Simulation summary

crystal  symmetry  theory  bulk elastic modulus [GPa]
NaW₂O₉As  P2₁2₁2₁  r2SCAN  49
Mo₂Cu₃O₁₀  P2₁/c  r2SCAN  36